According to r2SCAN meta-GGA, Ba2P2TeO9 (space group P-1) (T = 600 K) has an intragrain lattice thermal conductivity along a for a grain size of 100 nm of 0.77 W/(m·K), a single-grain lattice thermal conductivity κ_l (b axis, 100 nm grain) of 0.95 W/(m·K) and an intragrain lattice thermal conductivity along c for a grain size of 100 nm of 0.86 W/(m·K).
According to r²SCAN+rVV10, Ba2P7Cl (space group P2_1/m) (T = 300 K) has an intragrain lattice thermal conductivity along a for a grain size of 100 nm of 0.42 W/(m·K), a single-grain lattice thermal conductivity κ_l (b axis, 100 nm grain) of 0.43 W/(m·K) and an intragrain lattice thermal conductivity along c for a grain size of 100 nm of 0.47 W/(m·K).